GaAl2N3 in I-4m2, -3% biaxial strain in the (001) plane by PET-OMat-S+D3(BJ) (machine-learned potential) → volume 10 Å³ per atom
Al₂TeSe in No. 160 by rev-vdW-DF2 → volume 28 Å³ per atom
Ta₄Nb₄Ni₃Pd in No. 107 by DFT (r2SCAN) → volume 16 Å³ per atom
Nb2Ru in I4/mmm by DFT-PBEsol → volume 16 Å³ per atom